Calculated properties

We ran rev-vdW-DF2 on the AlHF/Ru(0001) adsorption system (remark: this method missed its lab check) and found that its formation energy using bulk aluminum and the gas-phase HF molecule as references is -3.39 eV.
We ran rev-vdW-DF2 on the reaction MoCl2* → MoCl* + Cl* on Mo(110) precovered with 7.1 N per nm² (1.12 nm² cell) (remark: this method puts whole depositions too far uphill; the layer rearranges into a higher form than its reference, and a lower one may exist) and found that its reaction energy for separately adsorbed reactants and products is -0.24 eV.
When the dissociation of an isolated InF2Br molecule into InFBr and F⁻ upon capture of a free electron is calculated with B2GP-PLYP-D3(BJ)//ωB97X-D3(BJ) (remark: not checked against measurements), the thermodynamic threshold energy at 0 K is 1.00 eV.
When the aqueous cleavage of the Si-O bond of Si(CH=CH2)(OH)2-OSiH3 (a cluster model of a low-k film or a silane's monolayer) by OH⁻ (3 further explicit waters, etchant at 1 mol/L, associative path) is calculated with ωB97M-V/SMD//B3LYP-D4 (remark: this method missed its lab check; the change with temperature is unreliable), the Gibbs energy of activation at 80 °C taken as the largest increase from the reactants or any preceding minimum is 55.3 kJ/mol and the log₁₀(k_TST/s⁻¹) per bond (80 °C, [etchant] = 1 M) is 4.7.